Calculated properties

## CoIrZnGe (F-43m)
r²SCAN + SOC results
magnetic anisotropy constant: -6.15 MJ/m³
magnetic anisotropy energy: -2.0 meV per magnetic atom

## V3Mn4Fe (P4/mmm)
r²SCAN + SOC results
magnetic anisotropy constant: -0.27 MJ/m³
magnetic anisotropy energy: -0.022 meV per magnetic atom

## V2FeNiIr2Al2 (P-4m2)
r²SCAN + SOC results
magnetic anisotropy constant: 0.68 MJ/m³
magnetic anisotropy energy: 0.11 meV per magnetic atom
magnetic anisotropy field: 8.2 T
magnetic hardness parameter: 4.42
bound on the energy product: 9 kJ/m³

## CsGdS2 (R-3m)
r²SCAN + SOC results
magnetic anisotropy constant: 0.041 MJ/m³
magnetic anisotropy energy: 0.030 meV per magnetic atom

## NaMnVCl6 (P-31c)
r²SCAN + SOC results
magnetic anisotropy constant: -0.15 MJ/m³
magnetic anisotropy energy: -0.098 meV per magnetic atom

## ScTi4Co5 (P4/mmm)
r²SCAN + SOC results
magnetic anisotropy constant: -0.070 MJ/m³
magnetic anisotropy energy: -0.012 meV per magnetic atom

## TiNbCo2 (P4/mmm)
r²SCAN + SOC results
magnetic anisotropy constant: -0.058 MJ/m³
magnetic anisotropy energy: -0.010 meV per magnetic atom

## CaMn2B6 (Immm)
r²SCAN + SOC results
magnetic anisotropy constant: 0.11 MJ/m³
magnetic anisotropy energy: 0.029 meV per magnetic atom

## Nb2Fe3Ni (P63/mmc)
r²SCAN + SOC results
magnetic anisotropy constant: 1.44 MJ/m³
magnetic anisotropy energy: 0.24 meV per magnetic atom

## Zr8FeGa2 (C2/m)
r²SCAN + SOC results
magnetic anisotropy constant: 0.0068 MJ/m³
magnetic anisotropy energy: 0.0097 meV per magnetic atom

## Mn2Fe2NiIrGa2 (P-4m2)
r²SCAN + SOC results
magnetic anisotropy constant: 3.63 MJ/m³
magnetic anisotropy energy: 0.46 meV per magnetic atom

## TaNi5Pt6 (Cmmm)
r²SCAN + SOC results
magnetic anisotropy constant: 1.43 MJ/m³
magnetic anisotropy energy: 0.29 meV per magnetic atom
magnetic anisotropy field: 11 T
magnetic hardness parameter: 4.10
bound on the energy product: 21 kJ/m³

## MoCoP (P-62m)
r²SCAN + SOC results
magnetic anisotropy constant: -0.051 MJ/m³
magnetic anisotropy energy: -0.011 meV per magnetic atom

## MnNiGe (P-62m)
r²SCAN + SOC results
magnetic anisotropy constant: 0.033 MJ/m³
magnetic anisotropy energy: 0.0083 meV per magnetic atom

## WNi5Rh2 (C2/m)
r²SCAN + SOC results
magnetic anisotropy constant: 0.93 MJ/m³
magnetic anisotropy energy: 0.19 meV per magnetic atom

## Ni12Al3Si (P4/mmm)
r²SCAN + SOC results
magnetic anisotropy constant: 0.0074 MJ/m³
magnetic anisotropy energy: 0.0007 meV per magnetic atom

## ordered Hf0.25Zr0.75Co2 (R3m)
r²SCAN + SOC results
magnetic anisotropy constant: 0.27 MJ/m³
magnetic anisotropy energy: 0.035 meV per magnetic atom
magnetic anisotropy field: 1.2 T
magnetic hardness parameter: 1.03
bound on the energy product: 64 kJ/m³

## Zr3Fe2Zn3 (P-62m)
r²SCAN + SOC results
magnetic anisotropy constant: -0.82 MJ/m³
magnetic anisotropy energy: -0.35 meV per magnetic atom

## Y2Co5Ni5 (Pmmm)
r²SCAN + SOC results
magnetic anisotropy constant: 0.38 MJ/m³
magnetic anisotropy energy: 0.039 meV per magnetic atom
magnetic anisotropy field: 1.3 T
magnetic hardness parameter: 0.95
bound on the energy product: 106 kJ/m³

## Ta2FeRh9 (P4/mmm)
r²SCAN + SOC results
magnetic anisotropy constant: -0.039 MJ/m³
magnetic anisotropy energy: -0.041 meV per magnetic atom

## Fe3NiP8 (P2/m)
r²SCAN + SOC results
magnetic anisotropy constant: 0.011 MJ/m³
magnetic anisotropy energy: 0.0054 meV per magnetic atom

## Hf2V3Mn (R-3m)
r²SCAN + SOC results
magnetic anisotropy constant: -9.37 MJ/m³
magnetic anisotropy energy: -1.4 meV per magnetic atom

## YCo4Sn4Ge2 (I-42m)
r²SCAN + SOC results
magnetic anisotropy constant: 0.050 MJ/m³
magnetic anisotropy energy: 0.015 meV per magnetic atom

## MnZn5 (P4/mmm)
r²SCAN + SOC results
magnetic anisotropy constant: 0.026 MJ/m³
magnetic anisotropy energy: 0.014 meV per magnetic atom
magnetic anisotropy field: 0.14 T
magnetic hardness parameter: 0.38
bound on the energy product: 36 kJ/m³

## Fe5Rh4Ir (P4/mmm)
r²SCAN + SOC results
magnetic anisotropy constant: 0.51 MJ/m³
magnetic anisotropy energy: 0.085 meV per magnetic atom
magnetic anisotropy field: 0.66 T
magnetic hardness parameter: 0.42
bound on the energy product: 662 kJ/m³

## Fe3Ir3Si2 (R3m)
r²SCAN + SOC results
magnetic anisotropy constant: 0.054 MJ/m³
magnetic anisotropy energy: 0.011 meV per magnetic atom

## MnAg4Au5 (P4/mmm)
r²SCAN + SOC results
magnetic anisotropy constant: -2.34 MJ/m³
magnetic anisotropy energy: -2.5 meV per magnetic atom

## MnPd4Ag3 (I4/mmm)
r²SCAN + SOC results
magnetic anisotropy constant: -0.070 MJ/m³
magnetic anisotropy energy: -0.055 meV per magnetic atom

## VPd14Pt (P4/mmm)
r²SCAN + SOC results
magnetic anisotropy constant: 0.74 MJ/m³
magnetic anisotropy energy: 1.1 meV per magnetic atom

## LaFeRuGe2 (I-4m2)
r²SCAN + SOC results
magnetic anisotropy constant: 0.18 MJ/m³
magnetic anisotropy energy: 0.10 meV per magnetic atom

## TlCrAsO6 (C2)
r²SCAN + SOC results
magnetic anisotropy constant: 0.038 MJ/m³
magnetic anisotropy energy: 0.024 meV per magnetic atom

## Rb2CrH5 (P4/mmm)
r²SCAN + SOC results
magnetic anisotropy constant: -0.039 MJ/m³
magnetic anisotropy energy: -0.036 meV per magnetic atom